DFT results

| formula | space group | system | method | electron work function [eV] |
|---|---|---|---|---|
| (113) LiRhPdSb surface | P4/nmm | - | r²SCAN | 4.05 |
| TbFe6Ge4 | R-3m | (02-21) surface | r²SCAN | 4.12 |
| (211) Fe$_3$Ge$_4$Sb$_3$ surface | Im$\bar{3}$m | - | r²SCAN | 4.58 |
| (103) RuPtAl$_2$ surface | P4/mmm | - | r²SCAN | 4.61 |
| (112) Fe$_2$CoNi surface | P2/m | - | r²SCAN | 4.78 |
| lanthanum dicarbide (LaC$_2$) | Immm | (120) slab | r2SCAN+rVV10 | 2.58 |
| (111) Y$_2$Zr$_3$Ru$_2$ surface | C2/c | - | r²SCAN | 2.94 |
| In3SbTe2 | Immm | (103) surface | r2SCAN+rVV10 | 4.33 |
| (110) Sc$_3$C$_4$ surface | I4/m | - | PBEsol | 3.14 |
| (01$\bar{1}$3) Li$_5$Al$_4$ surface | P$\bar{3}$m1 | - | r²SCAN | 3.99 |
| (110) Sr$_2$AlRhO$_6$ surface | Fm$\bar{3}$m | - | PBEsol | 5.55 |
| Lu3GeS2 | Immm | (001) surface | r²SCAN | 2.36 |
| (110) BaNi$_2$P$_4$ surface | Immm | non-spin-polarized | r²SCAN | 2.84 |
| (101) LiMg$_4$InSi surface | P4/mmm | - | r²SCAN | 2.78 |
| (110) ZrCr$_2$ surface | I4$_1$/amd | - | r²SCAN | 3.91 |
| (12$\bar{3}$1) TaMo$_2$ surface | P$\bar{3}$m1 | - | r²SCAN | 3.96 |
| ruthenium monoboride (RuB) | P$\bar{6}$m2 | (11$\bar{2}$2) slab | r²SCAN | 4.37 |
| Zr2Ru6B | Fm-3m | (111) surface | PBEsol | 4.73 |
| (211) Li$_3$Pt$_4$Al surface | Im$\bar{3}$m | - | r²SCAN | 4.03 |
| (310) Ta$_{13}$Nb$_2$ surface | P4$_2$/mnm | - | r²SCAN | 4.04 |
| Mg9Si5 | P63/m | (11-23) surface | r²SCAN | 3.95 |
| (100) Hf$_2$Zr$_2$CuAu surface | Cmmm | - | r²SCAN | 3.83 |
| (103) PbSc$_2$O$_2$ surface | I4/mmm | - | r²SCAN | 3.66 |
| (31$\bar{3}$) Ta$_2$W$_3$Si$_{10}$ surface | C2/m | - | r²SCAN | 4.37 |